Simulation summary

PBEsol ΔSCF on r2SCAN+rVV10 geometries run on clean (001)-oriented monoclinic HfO2 surface, surface Hf atom (bonded to 6 O, and to F of the adsorbate; 1.2 Å below the adsorbate-free surface's top heavy atom) beside reacted NF3 (split into N (on O) and 3 × F (on Hf)), θ = 0.95 nm⁻² (remark: its lab check passed, but had no case like this; the surface is metastable, as it has a lower form; its calibration, in a metal, may not carry over; other products may be lower; less sure for a transition metal in a compound) finished: EB(Hf 4f7/2) (adsorbate-free surface E_vac = 0, calibrated to one experimental line) = 21.86 eV